First-principles data

formula	space group	theory	ΔE$_{hull}$ [meV/atom]	cohesion energy [eV per atom]	mass density [g cm⁻³]	formation enthalpy with spin-orbit coupling [eV per atom]	expt.
TlPdF3	Pm-3m	r2SCAN	0.0	3.44	7.68	-1.640	density 7.67 g/cm³ (perovskite, X-ray)